compound & system & functional & mean distance from N to 3 Si neighbours (for the defect's N, 64-site cell, one k-point) [Å] & mean distance from C to 3 Si neighbours (for the defect's C, 64-site cell, one k-point) [Å] \\
\hline
silicon & nearest-neighbor $\mathrm{N_{i}}$–$\mathrm{C_{i}}$ pair, charge state 0, Cs symmetry & PBEsol at r2SCAN's lattice & 1.751 & 1.811 \\